{"formula": "NiSeO3", "sg": "Pnma, orthorhombic", "case": "(100) facet, 8.8 Å film", "xc": "DFT-PBEsol", "remark": "not the ground state", "ionization energy [eV]": 6.2}
{"formula": "Ag2SnSSe2", "sg": "Cmc21, orthorhombic", "case": "(010) facet, 7.2 Å film", "xc": "DFT-PBEsol", "ionization energy [eV]": 5.4}
{"formula": "CaPtP", "sg": "Pmc21, orthorhombic", "case": "(110) facet, 11.5 Å film", "xc": "DFT-r2SCAN", "ionization energy [eV]": 3.5}
{"formula": "TiSn3S2Se6", "case": "sheet", "xc": "SCAN", "ionization energy [eV]": 6.2}